1. CH2CNH adsorbed on Rh(111): optB88-vdW//rev-vdW-DF2 (remark: the same calculation in rev-vdW-DF2 missed its lab check) adsorbate binding energy (negative = attractive) -2.27 eV, E_f [CH4(g)/NH3(g)/H2(g) reference] 1.96 eV
2. HfO2:Yb (Pca2₁, 6.25% cation-site substitution, 1.56% of O sites vacant for charge balance), stress-free, one quasi-random Hf30Yb2O63 cell: r2SCAN+rVV10 density 10.424 g cm⁻³, effective infrared-active mode frequency 307 cm⁻¹
3. clean m-HfO2(-111), ligand transfer O* + CF4 → O-CF3* + F*, which hands F to a top Hf atom (originally bonded to 6 O), 1.31 nm² cell: HSE06-D3(BJ)//r2SCAN+rVV10 (remark: not checked against measurements; the ligand ends on another atom) ΔE_rxn (separated reactants → product, most favourable site found) -2.42 eV
4. non-crystalline In–Ga–Zn oxide with [In]:[Ga]:[Zn] = 2:1:3, In atom (bonded to 5 O; 3.68 Å from the defect) at an O vacancy (charge +2; the missing O was bonded to 2 In and 1 Zn; nearest metals Zn at 2.1 Å, In at 2.2 Å, In at 2.3 Å, In at 3.3 Å and Zn at 3.5 Å): r²SCAN (remark: not checked against measurements; a learned potential made the glass; without the cell's charged background, about 0.2 eV higher per unit of positive charge; with the core hole its sign may differ) In 1s BE shift (initial state only) vs. mean In BE of the defect-free film -0.01 eV, initial-state In 1s core-level binding energy shift relative to the same atom in the defect-free structure 0.13 eV
5. Ta (space group Im-3m), free-standing 1.82 nm thick (100) film, 11 atomic layers, 300 K, current along [011]: r²SCAN (remark: not checked against measurements) G_ball/W (ΔEF = -0.2 eV) 32.2 G₀/nm, G_ball/W (ΔEF = -0.1 eV) 31.1 G₀/nm, G_ball/W (ΔEF = +0.1 eV) 23.5 G₀/nm, G_ball/W (ΔEF = +0.2 eV) 21.6 G₀/nm
6. gas-phase negative ion formation via e⁻ + SiH(OSiH3) → Si(OSiH3)⁻ + H: B2GP-PLYP-D3(BJ)//ωB97X-D3(BJ) (remark: not checked against measurements) thermochemical onset at 0 K 2.36 eV
7. intermediate in the aqueous cleavage of the Si-C bond of SiF3-CH2CH2SiH3 (a cluster model of SiC or SiCO) by water, 3 further explicit waters, in pure water, associative path; at this point: adduct: ωB97M-V/SMD//B3LYP-D4 Si–C(leaving group) Wiberg bond index 0.74, intrinsic atomic orbital (IAO) charge on the Si center 1.92 e, IAO atomic charge on the departing C atom -0.73 e, Wiberg index of the Si–O bond just formed 0.65
8. first transition state in the aqueous oxidation of the Ge-H bond of Ge(SiH3)F2-H (a cluster model of SiGe) by H2O2, 3 further explicit waters, etchant at 1 mol/L, multistep oxidation; at this point: Ge-O forms and H transfer: B3LYP-D4/C-PCM Ge–H distance to the leaving group 1.531 Å, magnitude of the imaginary frequency ν‡ 236 cm⁻¹, incipient Ge–O bond length 2.119 Å, angle of the bond being formed to the leaving-group bond 88 deg
9. gas-phase dissociation Te(SMe)2⁻ → Te(SMe) + SMe⁻: ωB97M-V//ωB97X-D3(BJ) (remark: not checked against measurements) energy of dissociation at 0 K 1.32 eV
10. ZrAu3 (space group Pmmn), with the a axis shorter than b: RPBE + Boltzmann transport (remark: the same calculation in r2SCAN missed its lab check) electron-phonon resistivity at 295 K along [100] 35.7 micro-ohm cm, phonon-limited electrical resistivity along b at 295 K 21.3 micro-ohm cm, electron-phonon resistivity at 295 K along [001] 46.0 micro-ohm cm, ρph,avg at 295 K (average over directions) 31.0 micro-ohm cm
11. β-Si3N4(0001) covered with NH2 (6.0 nm⁻²) and NH (6.0 nm⁻²), band of the antisymmetric N-H stretch of weakly hydrogen-bonded NH2 bonded to Si (one mode per cell) at the reacting site after the step N-H* + SiMe2(NMe2)2 → N-SiMe2(NMe2)* + HNMe2, 1.5 nm² cell: rev-vdW-DF2 (remark: such values missed their lab check in r2SCAN+rVV10; the product may have lower forms) harm. freq. 3509 cm⁻¹
12. an isolated pair of neutral Be and P atoms, lowest electronic state found, head-on collision, by centre-of-mass energy: scalar-relativistic ωB97M-V (remark: not checked against measurements) r_min at 1 eV 1.505 Å, r_min at 3 eV 1.403 Å, r_min at 10 eV 1.189 Å, r_min at 30 eV 0.919 Å, r_min at 100 eV 0.627 Å, r_min at 300 eV 0.4289 Å
13. Hf(OtBu)4 adsorbed on Mo(110), with half a layer of O in threefold hollows (2×1), coverage 0.55 per nm², reacted: split into HfC12H27O3 (on O) and C4H9O (on Mo), 1 Hf-O bond opened: vdW-DF2 (remark: not checked against measurements; other products may be lower) reactive chemisorption energy, gas-phase reference (negative = exothermic) -2.33 eV
14. GaSb (space group F-43m), P on Sb's site at the antiphase boundary on (110), charge 0, relative to its site in the bulk: r2SCAN (VASP) (remark: not checked against measurements) relative energy of the site adjacent to 3 Ga and 1 Sb atoms at a distance of 1.2 Å from the middle of the fault 0.150 eV, segregation energy at a site with 4 gallium neighbours, 3.2 Å from the fault centre -0.008 eV, segregation energy at a site with 4 gallium neighbours, 5.4 Å from the fault centre 0.003 eV
15. gas-phase dissociative ionization e⁻ + FeCpMe(CO) → FeCp(CO)⁺ + CH3 + 2 e⁻: r2SCAN-D4//ωB97X-D3(BJ) (remark: not checked against measurements; a ground state's spin is unsure) thermochemical onset at 0 K 9.28 eV
16. few-layer MoS2 (N = 4, stacking order AbA BcB CbC BaB), sites lettered from the bottom, anions in capitals: LDA (remark: not checked against measurements) avg. ESP at layer 2 atoms minus avg. ESP at layer 1 atoms (bottom-up numbering) -68.8 mV, avg. ESP at layer 3 atoms minus avg. ESP at layer 2 atoms (bottom-up numbering) -1.9 mV, avg. ESP at layer 4 atoms minus avg. ESP at layer 3 atoms (bottom-up numbering) -93.8 mV
17. single gas-phase pair of neutral N and Br atoms, lowest electronic state found, positive if the Br end is positive: scalar-relativistic r2SCAN μ at 0.125 Å separation 0.51 D, μ at 0.15 Å separation 0.31 D, μ at 0.2 Å separation -4.73 D, μ at 0.25 Å separation -3.90 D, μ at 0.3 Å separation -0.32 D, μ at 0.35 Å separation 0.21 D
18. amorphous Al2O3 with 7.2 OH groups/nm², surface Al atom (bonded to 5 O, and to F of the adsorbate; 3.5 Å below the adsorbate-free surface's top heavy atom) beside reacted XeF2 (split into Xe (with no bond to the surface) and 2 × F (on Al)), coverage 0.90 per nm²: r2SCAN ΔSCF on r2SCAN+rVV10 geometries (remark: its lab check passed, but had no case like this; one small patch, and a learned potential made the glass; the surface is metastable, as it has a lower form; other products may be lower) Al 2p3/2 binding energy shift relative to the substrate peak -0.07 eV, ΔBE_initial(Al 2p3/2) vs. substrate peak -0.22 eV, final-state component of the Al 2p3/2 CLS (referenced to the substrate line) 0.15 eV
19. ZnO (hexagonal, P63mc) with 2.78% H occupancy on the O site (1.2×10²¹ cm⁻³), periodic array of neutral dopants, at the undoped r2SCAN lattice, site symmetry 3m, no spin-orbit coupling: r²SCAN (remark: not checked against measurements; another form is close in energy, and other methods may prefer it) Fermi-surface band velocity as a fraction of the undoped band's, corrected for folding by the dopant superlattice 0.87, spectral weight of the band crossing EF after unfolding 86 %, proportion of the band's wavefunction weight on H sites at E = EF 0.8 %, band weight on replaced host atom (undoped, at FS) 1.6 %
20. OH-covered bixbyite In2O3(111), bridging OH site density 3.4 per nm², reaction OH* + CF3COOH → O2CCF3* + H2O (surface group's replacement), 1.78 nm² cell: HSE06-D3(BJ)//r2SCAN+rVV10 (remark: not checked against measurements; the product isn't quite the equation's) reaction energy with both reactants and products at infinite separation -1.04 eV, E(adsorbed products) − E(separated reactants), before desorption -1.94 eV, desorption energy E_des (gaseous product) 0.90 eV
21. gaseous ZnMe(hmds), hmds: bis(trimethylsilyl)amido: PBE0-D3(BJ) Zn-C bond length (central atom to ligand) 1.911 Å, Zn-N bond length (central atom to ligand) 1.828 Å, IAO partial charge of the central Zn atom 1.26 e, q(Zn) of the central atom from Bader analysis 0.94 e
22. glassy InGaZnO4, O atom (neighbours Ga at 1.87 Å (which has 4 O), Zn at 1.97 Å (4 O), Zn at 2.04 Å (4 O), Zn at 2.16 Å (3 O); 2.62 Å from the defect) at an O vacancy holding two H (charge 0; as two H on metals; the missing O was bonded to 3 In and 1 Zn; nearest metals In at 1.8 Å, Zn at 2.0 Å, In at 2.2 Å, In at 2.6 Å and Ga at 3.5 Å): LAK on r2SCAN geometries (remark: such values missed their lab check; a learned potential made the glass; includes a lasting rearrangement of the glass) ¹⁷O quadrupolar coupling constant C_Q -2.98 MHz, asymmetry parameter η of the electric field gradient tensor 0.81
23. N-doped Pca2₁ HfO2 with N substituting on 3.12% of the anion sublattice and compensating O vacancies on 1.56% of O sites, (001) film at +2% biaxial strain, Hf32O61N2 cell: LDA (remark: not checked against measurements) mean static relative permittivity at constant strain 22.9, low-frequency dielectric constant along the growth direction at constant strain 22.7, ε∞ (mean) 5.23, static relative permittivity εr along the long axis a at constant strain 20.6, ε22^S (static) 25.4, static dielectric tensor component ε33 at fixed strain, with 3 along the polar axis c 22.7
24. gaseous Ni(tmeda)Cl, tmeda: tetramethylethylenediamine: ωB97X-D3(BJ) electric dipole moment 9.25 D
25. magnesium-doped wurtzite ZnO (50% of cation sites), (0001) film at -1% biaxial strain, one quasi-random Zn24Mg24O48 cell, uniform polarization reversal through the layered hexagonal structure: HSE06 on r2SCAN+rVV10 geometries (remark: not checked against measurements) energy barrier to polarisation reversal, ΔEb 267.7 meV per formula unit
26. amorphous Ga2O3, O atom (bonded to 3 Ga at 1.85 to 1.90 Å) (the lower in coupling of 2 such), defect-free, quenched sample 1: LAK on r2SCAN geometries (remark: such values missed their lab check; a learned potential made the glass) ¹⁷O quadrupolar coupling constant C_Q 4.74 MHz
27. solid C22H49N3Si3 (SMILES C[Si](C)(C)N(C(=NC1CCCCC1)N([Si](C)(C)C)[Si](C)(C)C)C1CCCCC1), molecular crystal, space group P-1, 2 formula units per primitive cell: rev-vdW-DF2 (remark: this method missed its lab check on differences between like compounds) ΔZPE of sublimation -1.2 kJ/mol
28. gas-phase electron-impact ion-pair formation InCl2(NC4H8) + e⁻ → InCl(NC4H8)⁺ (weakly bound complex) + Cl⁻ + e⁻, ligand: pyrrolidino: r2SCAN-D4//ωB97X-D3(BJ) (remark: not checked against measurements) thermochemical onset at 0 K 5.08 eV
29. Al2O3/SiO2 gate stack on Si(001), Al atom (bonded to 4 O at 1.74 to 1.80 Å; 4.5 Å into the amorphous Al2O3 from the SiO2/Al2O3 interface nearest the channel's lower face) in a stack: HSE06 ΔSCF (remark: atoms' shifts narrowly missed their lab check; one small model of the interface; the frozen core made Al's shifts 12% off in test molecules) ΔEB(Al 2p) referenced to the average line position inside the a-Al2O3 layer -0.41 eV
30. bare RuAl(110), C atom (in C2H6Al; bonded to 3 H and Al, and to Ru of the surface) of reacted AlHMe2 (split into C2H6Al (on Ru) and H (on Ru)), coverage 1.00 per nm²: r2SCAN on r2SCAN+rVV10 geometries (remark: other products may be lower) net Bader charge of the carbon atom in the ground state -0.53 e, Q_Bader of C (final state, incl. core-hole charge) -1.27 e, ΔN_Bader of the adsorbate (core-hole state minus ground state, overestimates charge transfer) 0.61
31. gaseous Ta(NtBu)(OH)3⁺, doublet, cation of: (tert-butylimido)trihydroxotantalum: ωB97X-D3(BJ) ZPE correction 4.464 eV
32. amorphous TiO2 with 4.1 OH/nm², reaction Ru(tmm)(CO)3 → Ru(tmm)(CO)2* + CO (Ru(tmm)(CO)3 = tricarbonyl(trimethylenemethane)ruthenium) at a full inhibitor layer of ethanol (bound by EtOH + OH* → C2H5O* + H2O; 4.1 per nm²), less one molecule per cell,, 1.46 nm² cell: rev-vdW-DF2//r2SCAN+rVV10 (remark: not checked against measurements; one patch of a glass that a learned potential made) energy change of reaction from isolated reactants to adsorbed products 0.92 eV, reaction energy to the fully separated products, referenced to the separated reactants 1.15 eV